Al on Hf's site next to Si on Hf's site in monoclinic HfO2 in P21/c (charge 0, spin 1/2, about C1 symmetry, nucleus: O with 1 O at 2.13 Å and 3 Hf at 2.14 to 2.20 Å, with the most spin) was studied in r2SCAN on HSE06 geometries (remark: a lower, rearranged state exists; in a test radical the isotropic part was over 25% off the all-electron value), where its isotropic ¹⁷O hyperfine constant A_iso equals -106 MHz and its electron–nuclear dipolar coupling constant T for ¹⁷O (A∥ = A_iso + 2T) equals -88.3 MHz.
P on Si's site in ZrSiO4 in I41/amd (charge -2, spin 1/2, about C1 symmetry, nucleus: O with 1 P at 1.66 Å and 2 Zr at 2.10 to 2.22 Å, 1.66 Å from the atom with the most spin) was studied in PBEsol on HSE06 geometries (remark: this charge is never the stable one), where its isotropic ¹⁷O hyperfine constant A_iso equals -41.3 MHz, its electron–nuclear dipolar coupling constant T for ¹⁷O (A∥ = A_iso + 2T) equals -11.8 MHz, its e²qQ/h for ¹⁷O equals -2.92 MHz and its net unpaired spin inside the atomic Voronoi polyhedron equals 0.086 electrons.
Within PBEsol on HSE06 geometries, the Ti-Al pair (Ti_Hf–Al_Si) in hafnon (HfSiO4) (charge +2, spin 3/2, about C1 symmetry, nucleus: O with 1 Si at 1.63 Å, 1 Hf at 2.27 Å and 1 Ti at 2.30 Å, 4.04 Å from the atom with the most spin) is found to have an isotropic ¹⁷O hyperfine constant A_iso of -17.9 MHz, an electron–nuclear dipolar coupling constant T for ¹⁷O (A∥ = A_iso + 2T) of -17.5 MHz, an e²qQ/h for ¹⁷O of 3.77 MHz and a net unpaired spin inside the atomic Voronoi polyhedron of 0.359 electrons.
Within r2SCAN on HSE06 geometries, Br on O's site in β-Ga2O3 in C2/m (charge +2, spin 1/2, on the O site with 3 Ga at a mean 1.91 Å, about C1 symmetry, nucleus: O with 3 Ga at 1.93 to 2.16 Å, with the most spin) (remark: this charge is never the stable one; in a test radical the isotropic part was over 25% off the all-electron value) is found to have an isotropic ¹⁷O hyperfine constant A_iso of -96.7 MHz and an electron–nuclear dipolar coupling constant T for ¹⁷O (A∥ = A_iso + 2T) of -90.8 MHz.
Within PBEsol on HSE06 geometries, the Sb-In pair (Sb_Sn–In_Sn) in cassiterite (SnO2) (charge +1, spin 1/2, about Cs symmetry, nucleus: O with 2 Sn at 2.15 to 2.17 Å and 1 In at 2.28 Å, with the most spin) is found to have an isotropic ¹⁷O hyperfine constant A_iso of -15.9 MHz, an electron–nuclear dipolar coupling constant T for ¹⁷O (A∥ = A_iso + 2T) of -60.5 MHz, an e²qQ/h for ¹⁷O of -2.44 MHz and a net unpaired spin inside the atomic Voronoi polyhedron of 0.425 electrons.
Within r2SCAN on HSE06 geometries, Ge on Al's site next to Mg on Al's site in α-Al2O3 in R-3c (charge -1, spin 1/2, about C3 symmetry, nucleus: O with 4 Al at 1.83 to 2.00 Å, 4.22 Å from the atom with the most spin, mean of 3 alike) (remark: this charge is never the stable one; in a test radical the isotropic part was over 25% off the all-electron value) is found to have an isotropic ¹⁷O hyperfine constant A_iso of -7.16 MHz and an electron–nuclear dipolar coupling constant T for ¹⁷O (A∥ = A_iso + 2T) of -0.88 MHz.
A Tc dopant on a Ge site (Tc_Ge) in argutite (GeO2) (charge +1, spin 1, about C2h symmetry, nucleus: O with 1 Tc at 1.91 Å and 2 Ge at 1.91 Å, 1.91 Å from the atom with the most spin, mean of 2 alike) was studied in r2SCAN on HSE06 geometries (remark: the ground state is unsure; in a test radical the isotropic part was over 25% off the all-electron value), where its isotropic ¹⁷O hyperfine constant A_iso equals 1.73 MHz and its electron–nuclear dipolar coupling constant T for ¹⁷O (A∥ = A_iso + 2T) equals 2.65 MHz.
A Rh dopant on a Hf site (Rh_Hf) in ordered Hf0.5Zr0.5O2 in Pc, monoclinic (polar orthorhombic phase, Hf and Zr in alternate (001) planes, charge +1, spin 1, about C1 symmetry, nucleus: O with 1 Rh at 1.80 Å, 1 Hf at 2.48 Å and 1 Zr at 2.51 Å, 1.8 Å from the atom with the most spin) was studied in r2SCAN on HSE06 geometries (remark: in a test radical the isotropic part was over 25% off the all-electron value), where its isotropic ¹⁷O hyperfine constant A_iso equals -34.9 MHz and its electron–nuclear dipolar coupling constant T for ¹⁷O (A∥ = A_iso + 2T) equals 22.4 MHz.
The Sc-Ga pair (Sc_Zr–Ga_Zr) in monoclinic ZrO2 (charge -1, spin 1/2, about C1 symmetry, nucleus: O with 3 Zr at 2.05 to 2.20 Å, 2.73 Å from the atom with the most spin) was studied in r2SCAN on HSE06 geometries (remark: this charge is never the stable one; in a test radical the isotropic part was over 25% off the all-electron value), where its isotropic ¹⁷O hyperfine constant A_iso equals -12.8 MHz and its electron–nuclear dipolar coupling constant T for ¹⁷O (A∥ = A_iso + 2T) equals -9.92 MHz.
Within DD-PBE0 on HSE06 geometries, the O-Al pair (O_i–Al_Y) in C-type Y2O3 (charge +1, spin 1/2, on the Y site with 6 O at a mean 2.28 Å, about C1 symmetry, nucleus: O with 1 Al at 1.94 Å and 3 Y at 2.33 to 2.51 Å, 3.04 Å from the atom with the most spin) (remark: this charge is never the stable one) is found to have an isotropic ¹⁷O hyperfine constant A_iso of -2.43 MHz, an electron–nuclear dipolar coupling constant T for ¹⁷O (A∥ = A_iso + 2T) of -3.07 MHz, an e²qQ/h for ¹⁷O of -2.16 MHz and a net unpaired spin inside the atomic Voronoi polyhedron of 0.015 electrons.
A Rh dopant on a Ti site (Rh_Ti) in rutile (TiO2) (charge +2, spin 3/2, about C2 symmetry, nucleus: O with 3 Ti at 1.95 to 1.98 Å, 3.53 Å from the atom with the most spin, mean of 4 alike) was studied in r2SCAN on HSE06 geometries (remark: the ground state is unsure; in a test radical the isotropic part was over 25% off the all-electron value), where its isotropic ¹⁷O hyperfine constant A_iso equals -1.43 MHz and its electron–nuclear dipolar coupling constant T for ¹⁷O (A∥ = A_iso + 2T) equals -0.71 MHz.
Within DFT-HSE06, a Cr dopant on a La site (Cr_La) in A-La2O3 (charge -1, spin 2, about C1 symmetry, nucleus: O with 1 Cr at 2.05 Å and 3 La at 2.36 to 2.38 Å, 2.05 Å from the atom with the most spin) is found to have an isotropic ¹⁷O hyperfine constant A_iso of 1.36 MHz, an electron–nuclear dipolar coupling constant T for ¹⁷O (A∥ = A_iso + 2T) of 0.93 MHz, an e²qQ/h for ¹⁷O of -1.88 MHz, an EFG asymmetry parameter η of 0.34, a net unpaired spin inside the atomic Voronoi polyhedron of 0.032 electrons and a s-orbital spin population in the atom's PAW sphere of -0.001 electrons.
A Hg dopant on an In site (Hg_In) in cubic In2O3 (charge 0, spin 1/2, on the In site with 6 O at a mean 2.19 Å, about C2 symmetry, nucleus: O with 1 Hg at 2.13 Å and 3 In at 2.19 to 2.23 Å, with the most spin, mean of 2 alike) was studied in DFT-HSE06, where its isotropic ¹⁷O hyperfine constant A_iso equals -44.4 MHz, its electron–nuclear dipolar coupling constant T for ¹⁷O (A∥ = A_iso + 2T) equals -35.6 MHz, its e²qQ/h for ¹⁷O equals -5.51 MHz, its EFG asymmetry parameter η equals 0.29, its net unpaired spin inside the atomic Voronoi polyhedron equals 0.210 electrons and its s-orbital spin population in the atom's PAW sphere equals 0.007 electrons.
Within DD-PBE0 on HSE06 geometries, Sn on Si's site next to interstitial Cu in alpha-quartz SiO2 in P3221 (charge 0, spin 1/2, about C1 symmetry, nucleus: O with 2 Si at 1.61 to 1.62 Å, 3.2 Å from the atom with the most spin) (remark: this charge is never the stable one) is found to have an isotropic ¹⁷O hyperfine constant A_iso of -35.2 MHz, an electron–nuclear dipolar coupling constant T for ¹⁷O (A∥ = A_iso + 2T) of -3.74 MHz, an e²qQ/h for ¹⁷O of -5.72 MHz and a net unpaired spin inside the atomic Voronoi polyhedron of 0.059 electrons.
Within r2SCAN on HSE06 geometries, the Ti-Al pair (Ti_Mg–Al_Mg) in Mg1 O1 (charge +1, spin 1, about C2v symmetry, nucleus: O with 5 Mg at 2.05 to 2.11 Å and 1 Ti at 2.17 Å, 2.17 Å from the atom with the most spin, mean of 2 alike) (remark: in a test radical the isotropic part was over 25% off the all-electron value) is found to have an isotropic ¹⁷O hyperfine constant A_iso of -1.97 MHz and an electron–nuclear dipolar coupling constant T for ¹⁷O (A∥ = A_iso + 2T) of -1.57 MHz.